| Formula | System | Theory | Remark | Isotropic ¹⁷O hyperfine coupling [MHz] | Principal ¹⁷O hyperfine value (smallest in size) [MHz] | Principal ¹⁷O hyperfine value (middle in size) [MHz] | Principal ¹⁷O hyperfine value (largest in size) [MHz] |
|---|---|---|---|---|---|---|---|
| InGaZnO<sub>4</sub> (amorphous, low density, 4.75 g/cm³) | O atom (neighbours Ga at 1.83 Å (which has 4 O), Zn at 2.00 Å (3 O), In at 2.09 Å (4 O); 2.55 Å from the defect) at interstitial H (charge 0; as H on metal; nearest metals In at 1.8 Å, Ga at 3.0 Å, Ga at 3.6 Å, Zn at 3.6 Å and Zn at 4.3 Å) | HSE06 on r²SCAN geometries | a learned potential made the glass; the structure isn't a minimum in HSE06; this form is never the stable one in HSE06 | -31.0 | 5.0 | 6.0 | -103 |